1. adsorbed Rh cluster of 6 atoms on alpha-cristobalite SiO₂ (101) having 4.9 Si-CH₃ terminations per nm², lowest form found, unreacted with the surface: DFT (PBEsol) (remark: the same calculation in r2SCAN+rVV10 missed its lab check; an atom lies within the surface; rests on an intact structure that is metastable against reacting with the surface) binding energy per atom relative to isolated adatoms (positive = bound) 1.44 eV, detachment energy of one atom to an isolated adatom 2.13 eV
2. Pt_3 on clean Ti-terminated TiN(111), lowest form found, unreacted with the surface: DFT (PBEsol) (remark: the same calculation in r2SCAN+rVV10 missed its lab check; includes a change of the slab's own moment; the slab's magnetism may be an artefact) binding energy per atom relative to isolated adatoms (positive = bound) 0.10 eV, detachment energy of one atom to an isolated adatom 0.22 eV, E/atom above the bulk metal -1.08 eV
3. 5-atom Bi cluster on H-covered Si(100)-(2×1), each dimer atom bearing one H, lowest form found, unreacted with the surface: rev-vdW-DF2 (remark: the same calculation in r2SCAN+rVV10 missed its lab check; rests on an intact structure that is metastable against reacting with the surface) binding energy per atom relative to isolated adatoms (positive = bound) 1.94 eV, detachment energy of one atom to an isolated adatom 1.46 eV, reaction energy for dissociation into adsorbed fragments of 3 and 2 atoms 2.24 eV
4. cluster of 4 Ag atoms on Ru(0001), lowest form found, unreacted with the surface: RPBE (remark: the same calculation in r2SCAN+rVV10 missed its lab check) binding energy per atom relative to isolated adatoms (positive = bound) 0.03 eV, detachment energy of one atom to an isolated adatom 0.05 eV, E/atom above the bulk metal -0.16 eV, E_b/n relative to isolated gas-phase atoms (positive = bound) 2.18 eV, reaction energy for dissociation into adsorbed fragments of 2 and 2 atoms 0.08 eV
5. a 4-atom Al cluster on graphene, lowest form found, unreacted with the surface: rev-vdW-DF2 (remark: the same calculation in r2SCAN+rVV10 missed its lab check) binding energy per atom relative to isolated adatoms (positive = bound) 0.51 eV, detachment energy of one atom to an isolated adatom 1.13 eV, E/atom above the bulk metal 1.73 eV, E_b/n relative to isolated gas-phase atoms (positive = bound) 1.61 eV, reaction energy for dissociation into adsorbed fragments of 2 and 2 atoms 1.82 eV
6. a 2-atom Ag cluster on monolayer MoS2, lowest form found, unreacted with the surface: HSE06+D3(BJ)//r2SCAN+rVV10 (remark: the same calculation in r2SCAN+rVV10 missed its lab check) binding energy per atom relative to isolated adatoms (positive = bound) 0.49 eV, detachment energy of one atom to an isolated adatom 0.98 eV, E_b/n relative to isolated gas-phase atoms (positive = bound) 1.34 eV
7. a 5-atom Ru cluster on Pt(111), lowest form found, unreacted with the surface: r2SCAN+rVV10 (remark: this method missed its lab check; includes a change of the slab's own moment; the program warned about an electronic state) binding energy per atom relative to isolated adatoms (positive = bound) 0.51 eV, detachment energy of one atom to an isolated adatom 0.91 eV
8. a 3-atom Pd cluster on W(110), lowest form found, unreacted with the surface: DFT (PBEsol) (remark: the same calculation in r2SCAN+rVV10 missed its lab check) binding energy per atom relative to isolated adatoms (positive = bound) 0.10 eV, detachment energy of one atom to an isolated adatom 0.19 eV, E/atom above the bulk metal -0.68 eV, E_b/n relative to isolated gas-phase atoms (positive = bound) 5.13 eV
9. Mn_3/m-HfO₂(1̄11) (clean surface), lowest form found, unreacted with the surface: rev-vdW-DF2 (remark: the same calculation in r2SCAN+rVV10 missed its lab check; rests on an intact structure that is metastable against reacting with the surface) binding energy per atom relative to isolated adatoms (positive = bound) 0.47 eV, detachment energy of one atom to an isolated adatom 0.68 eV
10. Ti_6 cluster on the clean Ta-terminated θ-TaN(0001) surface, lowest form found, unreacted with the surface: RPBE (remark: the same calculation in r2SCAN+rVV10 missed its lab check; a larger cell may hold a lower, longer shape) binding energy per atom relative to isolated adatoms (positive = bound) -0.01 eV, detachment energy of one atom to an isolated adatom -0.25 eV, E/atom above the bulk metal -0.04 eV, E_b/n relative to isolated gas-phase atoms (positive = bound) 4.85 eV, reaction energy for dissociation into adsorbed fragments of 4 and 2 atoms 0.03 eV, reaction energy for dissociation into adsorbed fragments of 3 and 3 atoms -0.55 eV
11. cluster of 4 Pt atoms on Cu(111), lowest form found, unreacted with the surface: RPBE (remark: the same calculation in r2SCAN+rVV10 missed its lab check; a larger cell may hold a lower, longer shape) binding energy per atom relative to isolated adatoms (positive = bound) 0.35 eV, detachment energy of one atom to an isolated adatom 0.34 eV, E/atom above the bulk metal 0.65 eV, E_b/n relative to isolated gas-phase atoms (positive = bound) 4.18 eV, reaction energy for dissociation into adsorbed fragments of 2 and 2 atoms 0.68 eV
12. a 5-atom Ru cluster on bare ZrN(100), lowest form found, unreacted with the surface: r2SCAN+rVV10 (remark: this method missed its lab check) binding energy per atom relative to isolated adatoms (positive = bound) 0.71 eV, detachment energy of one atom to an isolated adatom 1.59 eV, E/atom above the bulk metal 1.43 eV, E_b/n relative to isolated gas-phase atoms (positive = bound) 5.24 eV, reaction energy for dissociation into adsorbed fragments of 3 and 2 atoms 1.50 eV
13. a 4-atom Pt cluster on bare β-Si3N4(0001), lowest form found, unreacted with the surface: r2SCAN+rVV10 (remark: this method missed its lab check; the surface is metastable, as it has a lower form) binding energy per atom relative to isolated adatoms (positive = bound) 0.10 eV, detachment energy of one atom to an isolated adatom -0.45 eV, E/atom above the bulk metal 0.42 eV, E_b/n relative to isolated gas-phase atoms (positive = bound) 5.69 eV, reaction energy for dissociation into adsorbed fragments of 2 and 2 atoms -0.48 eV
14. cluster of 4 Ta atoms on Mo(110), lowest form found, unreacted with the surface: r2SCAN+rVV10 (remark: this method missed its lab check) binding energy per atom relative to isolated adatoms (positive = bound) 0.65 eV, detachment energy of one atom to an isolated adatom 1.10 eV, E/atom above the bulk metal 0.58 eV, E_b/n relative to isolated gas-phase atoms (positive = bound) 7.73 eV, reaction energy for dissociation into adsorbed fragments of 2 and 2 atoms 1.45 eV
15. W_4 cluster on the clean MgO(100) surface, lowest form found, unreacted with the surface: rev-vdW-DF2 (remark: the same calculation in r2SCAN+rVV10 missed its lab check; the flat form isn't level) binding energy per atom relative to isolated adatoms (positive = bound) 3.29 eV, detachment energy of one atom to an isolated adatom 4.78 eV, E/atom above the bulk metal 3.77 eV, E_b/n relative to isolated gas-phase atoms (positive = bound) 4.97 eV, reaction energy for dissociation into adsorbed fragments of 2 and 2 atoms 4.72 eV
16. a 4-atom Al cluster on Co(0001), lowest form found, unreacted with the surface: r2SCAN+rVV10 (remark: this method missed its lab check; a larger cell may hold a lower, longer shape) binding energy per atom relative to isolated adatoms (positive = bound) 0.17 eV, detachment energy of one atom to an isolated adatom 0.14 eV, E/atom above the bulk metal -0.35 eV, E_b/n relative to isolated gas-phase atoms (positive = bound) 4.09 eV, reaction energy for dissociation into adsorbed fragments of 2 and 2 atoms 0.63 eV
17. cluster of 6 Ti atoms on Ir(111), lowest form found, unreacted with the surface: r2SCAN+rVV10 (remark: this method missed its lab check; a larger cell may hold a lower, longer shape) binding energy per atom relative to isolated adatoms (positive = bound) -0.54 eV, detachment energy of one atom to an isolated adatom -0.81 eV, E/atom above the bulk metal -1.02 eV, E_b/n relative to isolated gas-phase atoms (positive = bound) 5.89 eV, reaction energy for dissociation into adsorbed fragments of 4 and 2 atoms -1.13 eV, reaction energy for dissociation into adsorbed fragments of 3 and 3 atoms -1.35 eV
18. α-Al₂O₃(0001)-supported Zn_2 cluster (bare support), lowest form found, unreacted with the surface: HSE06+D3(BJ)//r2SCAN+rVV10 (remark: the same calculation in r2SCAN+rVV10 missed its lab check; a much lower form may have been missed; the program warned about an electronic state) binding energy per atom relative to isolated adatoms (positive = bound) 0.21 eV, detachment energy of one atom to an isolated adatom 0.42 eV
19. Ta_2 cluster on the clean GaN(101̄0) surface, lowest form found, unreacted with the surface: r2SCAN+rVV10 (remark: this method missed its lab check; rests on an intact structure that is metastable against reacting with the surface) binding energy per atom relative to isolated adatoms (positive = bound) -0.27 eV, detachment energy of one atom to an isolated adatom -0.54 eV, E/atom above the bulk metal 2.46 eV, E_b/n relative to isolated gas-phase atoms (positive = bound) 5.85 eV
20. cluster of 4 Sn atoms on Ti(0001), lowest form found, unreacted with the surface: RPBE (remark: the same calculation in r2SCAN+rVV10 missed its lab check; the slab's magnetism may be an artefact) binding energy per atom relative to isolated adatoms (positive = bound) 0.01 eV, detachment energy of one atom to an isolated adatom -0.02 eV, E_b/n relative to isolated gas-phase atoms (positive = bound) 3.80 eV, reaction energy for dissociation into adsorbed fragments of 2 and 2 atoms -0.10 eV
21. Ti_2 cluster on the clean TiC(100) surface, lowest form found, unreacted with the surface: RPBE (remark: the same calculation in r2SCAN+rVV10 missed its lab check) binding energy per atom relative to isolated adatoms (positive = bound) 0.26 eV, detachment energy of one atom to an isolated adatom 0.51 eV, E/atom above the bulk metal 0.99 eV, E_b/n relative to isolated gas-phase atoms (positive = bound) 3.82 eV
22. Mo_5 cluster on 1L-WS₂, lowest form found, unreacted with the surface: DFT (PBEsol) (remark: the same calculation in r2SCAN+rVV10 missed its lab check; rests on an intact structure that is metastable against reacting with the surface) binding energy per atom relative to isolated adatoms (positive = bound) 2.75 eV, detachment energy of one atom to an isolated adatom 3.85 eV, E/atom above the bulk metal 2.86 eV, E_b/n relative to isolated gas-phase atoms (positive = bound) 4.26 eV, reaction energy for dissociation into adsorbed fragments of 3 and 2 atoms 4.89 eV
23. Ta_n cluster (n = 6) adsorbed on a 1T-phase HfS₂ monolayer, lowest form found, unreacted with the surface: DFT (PBEsol) (remark: the same calculation in r2SCAN+rVV10 missed its lab check; rests on an intact structure that is metastable against reacting with the surface) binding energy per atom relative to isolated adatoms (positive = bound) 0.60 eV, E/atom above the bulk metal 1.98 eV, E_b/n relative to isolated gas-phase atoms (positive = bound) 6.95 eV, reaction energy for dissociation into adsorbed fragments of 4 and 2 atoms 3.86 eV
24. Pt 3-mer on monolayer hexagonal BN, lowest form found, unreacted with the surface: r2SCAN+rVV10 (remark: this method missed its lab check) binding energy per atom relative to isolated adatoms (positive = bound) 1.44 eV, detachment energy of one atom to an isolated adatom 2.70 eV, E/atom above the bulk metal 2.97 eV, E_b/n relative to isolated gas-phase atoms (positive = bound) 3.14 eV